Simulation summary

We ran GGA-PBEsol on the (010) surface of orthorhombic LaRh6In5 (Cmmm) (film thickness 20.4 Å) and found that its surface energy is 1.43 J/m2. We ran HLE17 on a P-on-O substitution (1-fold site) in trigonal RbInW2O8 (P-3m1) (dopant: P, 12.5%) and found that its theoretical widest gap near the Fermi level is 1.824 eV and its theoretical gap between filled and empty levels is 0.000 eV. When a Ga-on-Al substitution (11-fold site) in tetragonal MgPtAl5 (P4/mmm) (1 out of 20) is calculated with r²SCAN, the substitution energy is 0.18 eV. When the (110) surface of tetragonal Pd2NiAu (P4/mmm) (film thickness 5.9 Å) is calculated with r2SCAN+rVV10, the density of states within about 0.2 eV of the Fermi level is 0.557 states/eV per atom, the spin polarisation near the Fermi level is -58.33 % and the largest spin moment on one atom is 1.314 μB. We ran rev-vdW-DF2 on V substituting for Pd in PdSe2 (Pa-3) (1 in 8) (remark: doubtful: it includes the strain energy of another functional's geometry) and found that its substitution energy is -0.92 eV. We ran HSE on a neutral Zn vacancy (next to 6 Al and 3 Mg) in trigonal MgZnAl (P31m) (27-atom supercell) and found that its density of states within about 0.4 eV of the Fermi level is 0.291 states/eV per atom. We ran r2SCAN+rVV10 on neutral interstitial O in tetragonal WOI3 (P42/mnm) (40-atom cell, μ_i = μ_i(pure element)) and found that its formation energy is -1.39 eV. We ran PET-MAD-S 1.6+D3(BJ) (machine-learned potential) on rhombohedral ordered ZnSn0.5Ge0.5S3 (R3) and found that its bulk modulus is 48 GPa. We ran r2SCAN+D3(BJ) on a Br-on-S substitution (site 3 of 7) in trigonal TaMo3S7Se (P3m1) (1 out of 28) and found that its substitution energy is -0.15 eV. We ran r2SCAN+rVV10 on neutral O at an interstitial site in hexagonal SrPt3Si2 (P63/mmc) (36-atom supercell) (remark: doubtful) and found that its density of states within about 0.4 eV of the Fermi level is 0.403 states/eV per atom. We ran r2SCAN+SOC on the (010) surface of orthorhombic Pd3Ag2Sn (Cmmm) (film thickness 18.4 Å) and found that its density of states within about 0.2 eV of the Fermi level is 0.255 states/eV per atom. We ran GGA-PBEsol on a nanosheet of Hf2PtSe3Te3 (remark: doubtful) and found that its ionization energy is 4.70 eV. We ran r2SCAN+D3(BJ) on BeIn2SiN4 (I-42m) and found that its volume is 11.6 Å³/atom. We ran PET-OMAD-S (machine-learned potential) on the (010) surface of monoclinic ordered Cd0.75Hg0.25Se0.25Te0.75 (Cm) (film thickness 11.3 Å) and found that its surface energy is 0.23 J/m2. When the (11-20) surface of BaGaAl (P-6m2) (13.3 Å film) is calculated with HSE, the density of states within about 0.2 eV of the Fermi level is 0.537 states/eV per atom. We ran r²SCAN on a (100) thin film of Ta4Co5 (around 12 Å thick, {110} surface in the parent cubic setting, substitutional Rh on the outermost Co sites) and found that its work function is 4.23 eV. When the (010) surface of orthorhombic CoCuInBi (Pmc21) (film thickness 5.5 Å) is calculated with r²SCAN, the net magnetic moment is 0.26 μB/atom. When HgZn3S4 (Amm2) is calculated with PET-MAD-S 1.6+D3(BJ) (machine-learned potential), the bulk modulus is 72 GPa. When monoclinic ordered In0.25Ga0.75Se (Cm) is calculated with DFT-LDA (remark: doubtful: it includes the strain energy of another functional's geometry), the formation energy is -0.53 eV/atom. When PrCo2B2 (I4/mmm) is calculated with MGGAC, the net magnetic moment is 0.42 μB/atom. In experiments on PrCo2B2 (I4/mmm), the saturation moment per atom is 0.6 μB. When neutral Nb on the W site in trirutile LiNbWO6 (36-atom cell, μ_i = μ_i(pure element)) is calculated with GGA-PBEsol (remark: doubtful: two programs disagree under PBEsol), the formation energy is 0.53 eV. When cubic Sc6Ga2N (Fm-3m) is calculated with PET-MAD-S 1.6 (machine-learned potential), the volume is 18.8 Å³/atom. When monoclinic TiAlMo12 (P2/m) is calculated with vdW-DF-C09 (remark: doubtful: it includes the strain energy of another functional's geometry), the energy of mixing from TiMo6 and AlMo6 in the R-3m structure is 0.939 meV/atom. We ran rVV10 on a nanosheet of trigonal Ca2PbI6 (P-31m) (thickness of 2 layers) and found that its cleavage energy is 0.24 J/m2. When a Mg-on-Sc substitution in hexagonal ScCo3B2 (P6/mmm) (1 out of 6) is calculated with r²SCAN, the density of states within about 0.4 eV of the Fermi level is 0.556 states/eV per atom. When monoclinic Pt9Ge5As (P21/m) (pair in the middle configuration) is calculated with GGA-PBEsol (remark: doubtful), the interaction energy of the pair (negative for attraction) is 0.048 eV. When the (010) surface of In4AlAs3Sb2 (Cm) (4.4 Å film) is calculated with r²SCAN, the electron affinity is 3.61 eV. We ran r2SCAN+rVV10 on Zr2Ag2InSn3 (Fmmm) and found that its formation energy is -0.28 eV/atom. When La5TlSe2S2 (Cm) is calculated with PET-MAD-S 1.6 (machine-learned potential), the shear modulus (Hill average) is 33.02 GPa, the Young's modulus (Hill average) is 86.71 GPa, the highest zone-centre vibration of the computed cell is 227.9 cm⁻¹, the energy of mixing from La5TlSe4 and La5TlS4 in the I4/m structure is 5.166 meV/atom, the Poisson's ratio (Hill average) is 0.313 and the longitudinal speed of sound in a polycrystal is 4.297 km/s. We ran r²SCAN on monoclinic Ba2SnTe3 (C2/c) and found that its formation energy is -1.46 eV/atom. When Pd4Ni2Ge2Si (Amm2) is calculated with r2SCAN-L, the density of states within about 0.4 eV of the Fermi level is 0.286 states/eV per atom. When a W-on-Cr substitution in tetragonal CrPd2Au (P4/mmm) (1 out of 8) is calculated with mBEEF, the density of states within about 0.4 eV of the Fermi level is 0.689 states/eV per atom, the spin polarisation near the Fermi level is 66.17 %, the net spin moment of the cell is 26.69 μB and the largest spin moment on one atom is 3.766 μB.